Calculated properties

DFT (r2SCAN) run on Ge4 La1 Pt4 Y1 (P4mm) finished: real permittivity ε′ at 633 nm = -4.2, imaginary part of the dielectric constant at a wavelength of 633 nm = 13
r2SCAN+rVV10 run on As1 Sb3 Te3 (R-3m) finished: real permittivity ε′ at 633 nm = -4.2, imaginary part of the dielectric constant at a wavelength of 633 nm = 58
DFT (r2SCAN) run on Ge5 La5 Ni2 (C2/m) finished: real permittivity ε′ at 633 nm = 3.0, imaginary part of the dielectric constant at a wavelength of 633 nm = 16
DFT (r2SCAN) run on Au3 Cu1 Zn8 (Fmmm) finished: real permittivity ε′ at 633 nm = -19, imaginary part of the dielectric constant at a wavelength of 633 nm = 14